crystal	space group	system	method	remark	result
calcium indium oxide	No. 62	-	a calculation of effective masses (r2SCAN on HSE06's structure, without spin-orbit coupling)	-	smallest principal value of the conduction-band effective mass tensor 0.27 m0; heaviest principal electron mass 0.31 m0; conduction-band density of states effective mass 0.28 m0; splitting between the lowest and next conduction bands at the conduction band minimum 1.98 eV; smallest splitting between the lowest and next conduction bands near the conduction band minimum 1.61 eV; energy separation between the CBM and the opposite-spin conduction band edge 0.00 eV
full-Heusler VRu2Ge	-	-	DFT (r2SCAN)	-	E_f -0.42 eV/atom
Fe8CoZn3O16	No. 115	-	r2SCAN+U	-	maximum magnetic moment on an individual atom 4.01 μB; μ_0M_s 0.00 T; energy change from FM to the most stable non-FM ordering -35 meV per magnetic atom
GdZnGe	P63/mmc	-	DFT (r2SCAN)	-	maximum magnetic moment on an individual atom 7.11 μB; μ_0M_s 0.00 T; spin polarization ratio at the Fermi energy (absolute value) 0.00 %; energy change from FM to the most stable non-FM ordering -9 meV per magnetic atom
La8P4S3	No. 12	-	r2SCAN+rVV10	-	E_f -1.98 eV/atom
Cd2GeO4	Pnma	-	DFT (r2SCAN)	-	volume 16.3 Å3/atom
WMn3O6	No. 148	(12-32) surface plane	r2SCAN+U+rVV10	perhaps lowered by a distortion	surface energy σ 1.15 J/m²
NaFe(SO4)F	C2/c	-	r2SCAN+U	-	net spin moment 0.00 μ_B/atom
AgZn2AlTe4	I-42m	(110) surface, against: ZnTe	band alignment in G0W0 (on r2SCAN's bands)	-	G0W0 ionization potential 6.20 eV; G0W0 electron affinity 3.89 eV; G0W0 conduction band offset relative to ZnTe -0.34 eV; G₀W₀ VBO for holes coming from ZnTe 0.01 eV; lower of the electron and hole barriers from ZnTe (G0W0) -0.34 eV
In2RhCa	No. 62	-	DFT (r2SCAN)	-	G-modulus 33 GPa; Young's modulus 86 GPa
Gd2Ni3Si	R-3m	(01-15) surface, slab: large	DFT (r2SCAN)	-	ΔE_H* (r2SCAN) -0.80 eV; E_ads of CH3 (r2SCAN) -0.09 eV; atomic hydrogen adsorption energy minus CH3 adsorption energy from the r²SCAN meta-GGA -0.71 eV
Cu2EuO4	No. 88	-	DFT (r2SCAN)	-	elongation of the equilibrium crystal shape 1.24; equilibrium crystal shape (ECS) flatness 1; average surface energy γ_avg of the Wulff particle 1.245 J/m²; 5 nm particle formation energy -1.531 eV/atom; Wulff crystal sphericity 0.91
WLuO4	No. 13	-	r2SCAN+U+rVV10	-	incompressibility 184 GPa
lithium metaantimonate	No. 52	-	DFT (r2SCAN)	no self-trapped carrier was found	self-trapping energy EST for electrons 0.00 eV; EST (electron localised on a metal or metalloid) 0.00 eV
V5Ge3B	P63/mcm	(11-22) surface	DFT (r2SCAN)	-	surface energy σ 2.22 J/m²
Ga2SrTe4	No. 66	-	DFT (r2SCAN)	no self-trapped carrier was found	self-trapping energy of the hole polaron 0.00 eV
AgAsTeO6	No. 149	-	DFT (r2SCAN)	-	G-modulus 33 GPa; Young's modulus 88 GPa
ordered Sb2Se1.5S1.5	No. 26	substitutional arsenic impurity at the selenium site	the study of a defect (r2SCAN+rVV10, against HSE06's band edges)	-	mid-gap defect formation energy in the most favourable chemical-potential limit 0.55 eV
W7Nb	No. 123	(101) surface plane	DFT (r2SCAN)	-	surface energy σ 3.75 J/m²
ordered MgGe0.875Si0.125As1.5P0.5	No. 1	-	r2SCANh	-	E_f -0.39 eV/atom
marcasite-type ruthenium diantimonide	-	-	DFT (r2SCAN)	-	lowest antisite pair formation energy 5.20 eV
PbMg15Ta8N24	P1	-	r2SCANh	-	computed electronic band gap 2.74 eV
Ag2CdSiS4	Pc	-	DD-r2SCANH with spin-orbit coupling	-	DD-r²SCANH Eg(min. direct) − Eg(fundamental) 0.06 eV
dithulium trisulfide	No. 11	(20-1) surface plane	DFT (r2SCAN)	-	surface energy σ 0.75 J/m²
HgGaSbTe	R3m	-	r2SCANh	-	computed electronic band gap 0.27 eV
FeMnZr	No. 63	-	DFT (r2SCAN)	-	net spin moment 1.32 μ_B/atom
GaPd2La	No. 62	-	DFT (r2SCAN)	-	theoretical density 8.81 g/cm3; E_hull (compound itself excluded from the hull) -23 meV per atom; cohesive energy 4.64 eV/atom; N(EF) 0.46 per eV per atom
Cd5Gd	No. 65	-	DFT (r2SCAN)	-	theoretical density 8.62 g/cm3; E_hull (compound itself excluded from the hull) 32 meV per atom; cohesive energy 1.75 eV/atom; N(EF) 0.39 per eV per atom
Ag3SbTe3	No. 148	neutral vacancy on the tellurium sublattice, Te-rich	r2SCAN+rVV10	-	defect formation energy 1.66 eV
PbGaO4B	No. 62	-	hybrid DFT (HSE06)	-	computed direct band gap 4.45 eV; computed band gap including spin-orbit coupling 4.16 eV
ordered Hf0.25Ti0.75	No. 194	(20-21) surface plane	RPBE	-	RPBE adsorption energy of CO -3.338 eV
MgHg3Se4	P-43m	-	the study of doping limits (r2SCAN+rVV10, against HSE06's band edges)	-	n-type doping limit below the conduction band minimum -0.57 eV; p-type doping limit relative to the valence band maximum 0.07 eV; larger of the n-type and p-type doping limits 0.07 eV